{"compound": "rhombohedral Mo-Ir compound MoIr", "space_group": "R3̄m", "system": "neutral C interstitial, supercell size: 32 atoms", "method": "GGA-PBE", "electronic density of states near the Fermi level (within about 0.4 eV) [states/eV per atom]": 0.822}
{"compound": "MgZnSi2N4", "space_group": "Pc", "system": "neutral Mg vacancy, 32-atom cell", "method": "r²SCAN+D3(BJ)-ATM", "calculated largest E_g near the Fermi energy [eV]": 3.366, "calculated HOMO-LUMO gap [eV]": 0.025}
{"compound": "hexagonal CCaFKO₃(112̄0)", "space_group": "P6̄m2", "system": "slab thickness = 12.9 Å", "method": "WC", "remark": "doubtful: it includes the strain energy of another functional's geometry", "surface formation energy [J/m^2]": 0.53}
{"compound": "orthorhombic lanthanum yttrium scandium oxide (La₂YScO₆)", "space_group": "Amm2", "system": "neutral native Sc interstitial, supercell size: 30 atoms", "method": "GGA-PBE", "calculated largest E_g near the Fermi energy [eV]": 2.807, "calculated HOMO-LUMO gap [eV]": 0.000}